compound	space group	system	functional	net magnetic moment μ [μB/atom]
B2 CoFe	Pm-3m	(110) surface, 11.9 Å film	DFT-PBE	2.22